Simulation summary

Compound	System	Method	Theoretical electronic band gap [eV]	lab value
L12 Ni3Si	+6.75% shear deformation between [110] and [001]	r2SCAN	0.00	unstrained Ni3Si (Pm-3m): band gap 0 eV (metallic, no gap)